Calculations on ordered Sc0.75Al0.25N [C2/m] (under biaxial strain of +0.75% in the (001) plane) with r2SCAN meta-GGA yield a cell length a of 10.39 angstrom, a b-axis length of 3.136 angstrom, a cell parameter along the c axis of 5.394 angstrom, a mass per unit volume of 4.179 g/cm³, a mean nearest-neighbour distance of 2.170 angstrom and a shortest N–X distance (X in the first shell) of 2.147 angstrom.
With DFT-LDA, we obtain for Mg4KSb3 [P4/mmm] a calculated direct band gap of 0.888 eV.
With r2SCAN+SOC, we obtain for AlGaCdSeS2Te [P1] a ΔE_f of -0.8 eV per atom.
Calculations on SnZnSe2 [Cm] with r2SCAN meta-GGA yield a hole effective mass (harmonic mean over directions) of 0.610 m0.
With r2SCAN+SOC, we obtain for Ag3Pt2Y [Imm2] a ΔE_f of -0.5 eV per atom.
With r2SCAN+D3(BJ), we obtain for ordered AlTe0.5Se0.5 [P-6m2] a lowest ω_opt(Γ) (< 0 if imaginary) of 19.23 cm⁻¹.
With DFT (PBEsol), we obtain for Sn3Si4 [R-3m] (remark: without LO-TO splitting) a highest Γ-point phonon frequency of 451 cm⁻¹.
With DFT-LDA, we obtain for Al3Ga2P2Sb3 [R3m] (remark: doubtful: the gap is so narrow that the bands may be inverted) a CBM effective mass of 0.16 m0.